Calculated properties

Calculations on the band of the twist of SiH2 bonded to Cl and Si (one mode per cell) at the reacting site after the step SiH2Cl2(g) → SiH2Cl* + Cl* (at an adatom and the nearest rest atom (bare Si and bare Si)) on clean Si(111)-2×2 with adatoms (computational cell 1.5 nm² in area) with PBEsol (remark: not checked against measurements; the product may have lower forms) yield an IR intensity per cell from the dynamic dipole normal to the surface of 0.0 km/mol. With PBEsol, we obtain for the band of the bend of OH bonded to Si (the 3rd highest in wavenumber of 3 such; 4 modes per cell) at the reacting site before the step O-H* + SiMe3Cl → O-SiMe3* + HCl on amorphous SiO2 with a surface OH density of 4.1 nm⁻² (computational cell 1.5 nm² in area) (remark: not checked against measurements; one small patch, and a learned potential made the glass) an IR intensity per cell from the dynamic dipole normal to the surface of 72 km/mol. With rev-vdW-DF2, we obtain for the band of the symmetric C-H stretch of CH2 bonded to C and N (2 modes per cell) at the reacting site after the step Ge-H* + Hf(NEtMe)4 → Ge-Hf(NEtMe)3* + HNEtMe on (2×1)-reconstructed Ge(100) surface with each dimer atom capped by a single H (computational cell 1.3 nm² in area) (remark: not checked against measurements; the product may have lower forms) an IR intensity per cell from the dynamic dipole normal to the surface of 13 km/mol. With PBEsol, we obtain for the band of the C-C stretch of CH3 bonded to C (mixed with the rock of CH3 bonded to C; N-C stretch of CH3 bonded to N; the higher in wavenumber of 2 such; one mode per cell) at the reacting site after the step Hf(NEtMe)4 → Hf(NEtMe)3* + NEtMe* on clean β-Si3N4(0001) surface (computational cell 1.5 nm² in area) (remark: not checked against measurements; the product may have lower forms) an IR intensity per cell from the dynamic dipole normal to the surface of 1.1 km/mol.